{"formula": "the gas-phase dissociative ionization e⁻ + AlMe(vinyl) → AlMe⁺ + C2H3 + 2 e⁻", "xc": "ωB97M-V//ωB97X-D3(BJ)", "remark": "not checked against measurements", "thermochemical threshold energy at 0 K [eV]": 9.85}
{"formula": "gas-phase DEA pathway of TaF5(NH3) with TaF5⁻ as the ionic fragment and NH3 as the neutral fragment", "xc": "PBE0-D3(BJ)//ωB97X-D3(BJ)", "remark": "not checked against measurements", "thermochemical threshold energy at 0 K [eV]": 0.17}
{"formula": "the gas-phase ion-pair formation e⁻ + TiCp2Me2 → TiCp2Me⁺ + CH3⁻ + e⁻", "xc": "B2GP-PLYP-D3(BJ)//ωB97X-D3(BJ)", "remark": "not checked against measurements", "thermochemical threshold energy at 0 K [eV]": 7.97}
{"formula": "the gas-phase dissociative ionization e⁻ + AlMe3(PH3) → AlMe3⁺ + PH3 + 2 e⁻", "xc": "CCSD(T)//ωB97X-D3(BJ)", "remark": "not checked against measurements", "thermochemical threshold energy at 0 K [eV]": 9.38}
{"formula": "reaction InCl3(AsH3)(g) + e⁻ → InCl2(AsH3)(g) + Cl⁻(g)", "xc": "ωB97M-V//ωB97X-D3(BJ)", "remark": "not checked against measurements", "thermochemical threshold energy at 0 K [eV]": 0.32}
{"formula": "gas-phase dissociative ionization e⁻ + AcOtBu → (CH3)3COCO⁺ (as loosely held pieces) + CH3 + 2 e⁻", "case": "parent molecule: tert-butyl acetate", "xc": "ωB97M-V//ωB97X-D3(BJ)", "thermochemical threshold energy at 0 K [eV]": 9.58}
{"formula": "Cl⁻ + SnCl(NH2)2⁺ ion-pair channel of gas-phase SnCl2(NH2)2 under electron impact", "xc": "B2GP-PLYP-D3(BJ)//ωB97X-D3(BJ)", "remark": "not checked against measurements", "thermochemical threshold energy at 0 K [eV]": 7.50}
{"formula": "gas-phase dissociative ionization e⁻ + Si2H5(NiPr2) → SiH3SiHN(CH(CH3)2)2 + H⁺ + 2 e⁻", "case": "parent molecule: (diisopropylamino)disilane", "xc": "B2GP-PLYP-D3(BJ)//ωB97X-D3(BJ)", "remark": "not checked against measurements", "thermochemical threshold energy at 0 K [eV]": 17.10}
{"formula": "the gas-phase ion-pair formation e⁻ + SbOCl2 → SbCl2⁺ + O⁻ + e⁻", "xc": "r²SCAN-D4//ωB97X-D3(BJ)", "remark": "not checked against measurements", "thermochemical threshold energy at 0 K [eV]": 9.98}
{"formula": "La⁻ + NH2 channel in DEA to La(NH2) in the gas phase", "xc": "CCSD(T)//ωB97X-D3(BJ)", "remark": "not checked against measurements; an atom's spin-orbit lowering may be too small", "thermochemical threshold energy at 0 K [eV]": 3.68}
{"formula": "electron-induced heterolytic dissociation MnH(CO)5 → MnH(CO)4⁻ + CO⁺ in the gas phase", "xc": "PBE0-D3(BJ)//ωB97X-D3(BJ)", "remark": "not checked against measurements", "thermochemical threshold energy at 0 K [eV]": 13.61}
{"formula": "process ZnCl2(NH3)(g) + e⁻ → ZnCl(NH3)(g) + Cl⁺(g) + 2e⁻", "xc": "CCSD(T)//ωB97X-D3(BJ)", "remark": "not checked against measurements", "thermochemical threshold energy at 0 K [eV]": 17.61}
{"formula": "the gas-phase dissociative ionization e⁻ + SnCl2(OMe) → SnCl(OMe) + Cl⁺ + 2 e⁻", "xc": "B2GP-PLYP-D3(BJ)//ωB97X-D3(BJ)", "remark": "not checked against measurements", "thermochemical threshold energy at 0 K [eV]": 14.57}
{"formula": "reaction ZrHCl2(g) + e⁻ → ZrCl2(g) + H⁻(g)", "xc": "ωB97M-V//ωB97X-D3(BJ)", "remark": "not checked against measurements", "thermochemical threshold energy at 0 K [eV]": 2.36}
{"formula": "gas-phase dissociative ionization e⁻ + Zr(NEtMe)2 → Zr(NEtMe) + NEtMe⁺ (rearranged) + 2 e⁻", "xc": "PBE0-D3(BJ)//ωB97X-D3(BJ)", "remark": "not checked against measurements; a ground state's spin is unsure", "thermochemical threshold energy at 0 K [eV]": 9.15}
{"formula": "the gas-phase dissociative electron attachment e⁻ + GaMe2Et → GaMe2⁻ + C2H5", "xc": "CCSD(T)//ωB97X-D3(BJ)", "remark": "not checked against measurements", "thermochemical threshold energy at 0 K [eV]": 2.03}